CuPdSbS₃ (P2₁2₁2₁, orthorhombic), native sulfur interstitial, at the chemical potential limit most favorable to the defect
functional: r2SCAN with HSE06 band edges
remark: further charges may be stable
E_form (EF at midgap): 1.66 eV

Ta₅B₆ (Cmmm, orthorhombic), dilute oxygen incorporated on the boron sublattice
functional: r2SCAN meta-GGA
dissolution enthalpy under solute-saturated conditions: 3.55 eV
ΔV on adding the solute: 3.0 Å³ per solute atom

calcium monophosphide (P6̄2m, hexagonal), hydrogen interstitial defect, at the chemical potential limit most favorable to the defect
functional: r2SCAN with HSE06 band edges
remark: further charges may be stable
E_form (EF at midgap): 0.73 eV

DyB₂C₂ (P4/mbm, tetragonal), (101) face, outermost layer half a layer of Dy, subsurface BC
functional: r2SCAN meta-GGA
surface formation energy: 1.96 J/m²

AgAuF4 (I4/mcm), self-trapped hole
functional: r2SCAN meta-GGA
energy gain upon self-trapping: 0.04 eV
level energy relative to the VBM (E − E_VBM): 0.26 eV
lattice distortion energy: 0.22 eV

alpha-alumina, carbon–carbon complex (C_O–C_O)
functional: HSE06 hybrid DFT
remark: a level of C_O–C_O may be missing
(2+/+) thermodynamic transition level above the valence band edge: 3.58 eV
(2+/+) thermodynamic transition level below the conduction band edge: 4.53 eV
(+/0) thermodynamic transition level above the valence band edge: 4.10 eV
(+/0) thermodynamic transition level below the conduction band edge: 4.00 eV
(0/-) thermodynamic transition level above the valence band edge: 4.80 eV
(0/-) thermodynamic transition level below the conduction band edge: 3.31 eV

BaPtSb (P-6m2), (0001) surface, ending in half a plane of Ba over PtSb
functional: r2SCAN+rVV10
change in distance of the outermost Ba atoms from the slab midplane on relaxation: -0.48 Å

Ba₂CaBi₂ (Cmc2₁, orthorhombic), calcium vacancy defect, at the chemical potential limit most favorable to the defect
functional: r2SCAN+rVV10 with HSE06 band edges
ΔEf(q = -1) with the Fermi energy at the VBM: 2.64 eV
ΔEf(q = -2) with the Fermi energy at the VBM: 3.16 eV

monoclinic hafnium oxide, carbon–tantalum complex (C_O–Ta_Hf)
functional: r2SCAN meta-GGA
remark: at or just beyond a band edge in HSE06
(2-/3-) thermodynamic transition level above the valence band edge: 5.09 eV

Sr₄Bi₂O (I4/mmm, tetragonal), oxygen vacancy defect
functional: r2SCAN+rVV10 with HSE06 band edges
remark: further charges may be stable; By its imaginary polar vibration the perfect crystal would distort at 0 K, and these numbers are for the undistorted form
number of singly occupied orbitals in the +1 charge state: 1
number of singly occupied orbitals in the 0 charge state: 0.00

Heusler Co2MnSb (Fm-3m), (100) surface, ending in half a plane of MnSb over 2 Co
functional: r2SCAN meta-GGA
surface formation energy: 1.99 J/m²

Ca2NiSn6 (Amm2), (001) surface, ending in 2 Sn over 2 Sn and Ni
functional: r2SCAN meta-GGA
WF: 4.46 eV

zirconium titanate (P2/c, monoclinic), native oxygen interstitial
functional: r2SCAN with HSE06 band edges
remark: further charges may be stable
(2+/0) thermodynamic transition level above the valence band edge: 0.98 eV
(2+/0) thermodynamic transition level below the conduction band edge: 3.77 eV
(0/2-) thermodynamic transition level above the valence band edge: 2.32 eV
(0/2-) thermodynamic transition level below the conduction band edge: 2.43 eV

ZrSiO4 (I41/amd), La on Zr's site next to N on O's site
functional: HSE06 hybrid DFT
metastable (2+/+) thermodynamic transition level above the valence band edge: 1.20 eV
metastable (2+/+) thermodynamic transition level below the conduction band edge: 5.26 eV

Y₄GeO₈ (Pnma, orthorhombic), (010) face, outermost layer O, subsurface O, Y and Y₂GeO₄, from the bulk band edges
functional: r2SCAN meta-GGA
ionization energy: 5.78 eV

zircon-type hafnium silicate, boron incorporated on the silicon sublattice
functional: PBE0
(+/0) thermodynamic transition level above the valence band edge: 1.03 eV
(0/-) thermodynamic transition level above the valence band edge: 1.55 eV

Cr2N (P-31m), (10-10) surface, ending in half a plane of Cr2N over Cr2N and Cr2N
functional: r2SCAN meta-GGA
WF: 3.78 eV
observed: Cr2N (P-31m): work function = 3.45 eV (film, ion-plasma coating, glow-discharge cleaned, contact potential difference)

ScMgCo4 (F-43m), (110) surface, ending in half a plane of Co over ScMgCo2
functional: r2SCAN meta-GGA
surface formation energy: 2.07 J/m²

Na₂MgSn (P6₃/mmc, hexagonal), (101̄0) face, outermost layer half a layer of Mg, subsurface Na₂Sn, from the bulk band edges
functional: HSE06 hybrid DFT
conduction band minimum below the vacuum level: 2.56 eV

K₂V₃O₈ fresnoite, (100) face, outermost layer K, subsurface O and VO, from the bulk band edges
functional: HSE06 hybrid DFT
conduction band minimum below the vacuum level: 3.20 eV

C15 ZrMo₂ (Fd3̄m, cubic), (111) face, outermost layer half a layer of Mo, subsurface Zr
functional: r2SCAN meta-GGA
surface formation energy: 2.90 J/m²

Sc₂Ge₁.₅Si₀.₅O₇ (C2/m, monoclinic), random substitutional alloy
functional: r2SCAN meta-GGA
alloy formation energy relative to the end members: 2.2 meV/atom
ΔH_mix/[x(1 − x)]: 0.066 eV per shared site
crystallographic density Dx: 4.02 g/cm^3
excess volume relative to Vegard's law: -0.2 %

MnZr(BO3)2 (R-3), (0001) surface, ending in half a plane of Mn over BO3, from the bulk band edges
functional: r2SCAN+U
conduction band minimum below the vacuum level: 1.32 eV

Ba₅Au₂In (I4/mcm, tetragonal), (001) face, outermost layer 2 Ba, subsurface BaAu₂
functional: r2SCAN meta-GGA
WF: 2.43 eV

C₂₀H₂₄CuN₁₈O₈ (P1̄, triclinic), neutral oxygen vacancy defect, Wyckoff position 2i (0.23, 0.55, 0.92), O-rich limit
functional: r2SCAN+rVV10
formation energy: 1.48 eV

BaGeTeO₆ (P6̄c2, hexagonal), self-localized electron
functional: r2SCAN meta-GGA
energy gain upon self-trapping: 0.46 eV
energy level below the conduction band minimum: 1.95 eV
lattice distortion energy: 1.49 eV
migration barrier: 0.41 eV

Zr₅Al₄ (P6₃/mcm, hexagonal), (101̄1) face, outermost layer half a layer of ZrAl, subsurface Zr
functional: r2SCAN meta-GGA
surface formation energy: 1.90 J/m²

MnCu₃ (Pm3̄m, cubic), (110) face, outermost layer half a layer of Cu, subsurface MnCu
functional: r2SCAN meta-GGA
change in distance of the outermost Cu atoms from the slab midplane on relaxation: -0.22 Å

GeAsSe (Pnna), neutral As vacancy, As-rich
functional: r2SCAN+rVV10
E_f (unrelaxed): 2.81 eV
change in net magnetisation: 1 μB

MgHf₃N₄ (Pm3̄m, cubic), (210) face, outermost layer Hf₂N₂, subsurface MgHfN₂ and, on the other side, outermost layer MgHfN₂, subsurface Hf₂N₂
functional: r2SCAN meta-GGA
avg. surface energy γs: 2.41 J/m²
mean direction-averaged surface stress (tensile positive): 2.1 N/m

LaAu2(SO4)4 (C2/m), (100) surface, ending in 2 O over 2 O, from the bulk band edges
functional: HSE06 hybrid DFT
conduction band minimum below the vacuum level: 6.45 eV

LaY₃O₆ (Ia3̄, cubic), (111) face, outermost layer 3 O, subsurface 6 O, from the bulk band edges
functional: HSE06 hybrid DFT
conduction band minimum below the vacuum level: 0.94 eV